ordered GaTe0.5Se0.5 [Cm]; GLLB-SC; effective mass of electrons: 0.22 mₑ